Computed values

formula; symmetry; case; method; remark; result
Al(CH3CH(CH2)CH3)2(CH3) adsorbed on Al-terminated Al3Ta(110); -; -; rev-vdW-DF2; a bond is so stretched that an adsorbate may be little more than its pieces; "adsorption zero-point energy difference, adsorbed minus free state 0.01 eV; q_Bader(ads) -1.04 e; ΔΦ upon adsorption (1 adsorbate per 1.86 nm²) -0.24 eV; ω_max of the adsorbate (harmonic) 3000 cm⁻¹"
Ga,Nb co-doped antipolar orthorhombic Pbca HfO2 with 12.5% Ga and 12.5% Nb on the cation sites; -; stress-free, one quasi-random Hf24Ga4Nb4O64 cell; HSE06 on r2SCAN+rVV10 geometries; not checked against measurements; "highest occupied state relative to that of the ferroelectric Pca2_1 phase (anion alignment) -0.11 eV; CBM relative to the polar Pca21 phase's CBM, anion-aligned -0.12 eV"
O interstitial in amorphous In-Ga-Zn-O (In:Ga:Zn = 1:1:2); -; at a site where it rests at charge 0 as a peroxide ion, with O bonded to Ga at 1.89 Å, Ga at 1.97 Å, and O bonded to Zn at 2.10 Å, In at 2.14 Å, Fermi level at the conduction band minimum, against ½O2; DD-PBE0; "a learned potential made the glass; not checked against measurements, and a related check on crystals missed; one site in one model; includes a lasting rearrangement of the glass"; E_f (q = -2) -1.95 eV
dissociative electron attachment to gas-phase BH2(SiH3) producing BH2⁻ and SiH3; -; -; CCSD(T)//ωB97X-D3(BJ); "not checked against measurements; a ground state's spin is unsure"; 0 K thermochemical limit for the reaction 3.39 eV
α-cristobalite SiO2(101) with single silanols (one OH per surface Si) at 4.9 per nm²; -; "reaction O-Ru(C5H5)* + N2H4 → O-Ru(NHNH2)* + CpH (co-reactant's ligand exchange; following O-H* + RuCp2 → O-Ru(C5H5)* + CpH; the grafted Ru is bonded to one O and one OH of the surface), 1.63 nm² cell"; ωB97M-V//r2SCAN+rVV10 with a CCSD(T) cluster correction; "r2SCAN+rVV10 missed its lab check on barriers; a spin crossing wasn't calculated"; "activation barrier relative to the adsorbed state 1.54 eV; reverse barrier from an intermediate 0.59 eV"
bimolecular oxidative-addition reaction between Ru(CH2CHCHCH2)(CO)2(g) and Si2H6(g) producing Ru(CH2CHCHCH2)(SiH3)2(CO)2(g); -; -; transition-state theory with Eckart tunneling on PBE0-D3(BJ)//ωB97X-D3(BJ); "the same calculation in ωB97M-V missed its lab check on rates; overstated, as the saddle lies below the reactants; may be far slower at low pressure"; "log10 of the high-pressure-limit rate constant (cm³ molecule⁻¹ s⁻¹) at 100 °C -11.6; log10 of the high-pressure-limit rate constant (cm³ molecule⁻¹ s⁻¹) at 200 °C -12.4; log10 of the high-pressure-limit rate constant (cm³ molecule⁻¹ s⁻¹) at 300 °C -12.9; log10 of the high-pressure-limit rate constant (cm³ molecule⁻¹ s⁻¹) at 400 °C -13.2"
monoclinic Li9Al4; C2/m; r2SCAN structure, axes b < c < a; HSE06 + Boltzmann transport with a constant mean free path; not checked against measurements; "three-axis-averaged transverse orbital Δρ/ρ(0) at Bℓ = 100 T nm (ℓ the mean free path) 2.1 %; three-axis-averaged transverse orbital Δρ/ρ(0) at Bℓ = 1000 T nm (ℓ the mean free path) 46 %; ordinary (orbital) longitudinal magnetoresistance averaged over three axes at a field–mean-free-path product of 100 T nm 0.75 %; ordinary (orbital) longitudinal magnetoresistance averaged over three axes at a field–mean-free-path product of 1000 T nm 15 %"
bare Mo(110); -; "reaction [C6H5N]H* + TaCl5 → [C6H5N]TaCl4* + HCl at a full inhibitor layer of aniline (bound by aniline → C6H6N* + ½ H2; 2.6 per nm²), 1.54 nm² cell, gas at 10 Pa"; transition-state theory on rev-vdW-DF2//r2SCAN+rVV10; "not checked against measurements; with estimated vibrations"; "Arrhenius activation energy of the reaction from the adsorbed state at 400 °C 1.14 eV; lg(k/s⁻¹) for the reaction starting from the adsorbed state, 400 °C 4.7; log10 of the reverse rate constant in s⁻¹ at 400 °C 8.6; Arrhenius activation energy for desorption of the gaseous product at 400 °C 0.36 eV; lg(k_des/s⁻¹) for gaseous product desorption, T = 400 °C 12.5; log10 of the reactive sticking coefficient at 400 °C -7.4"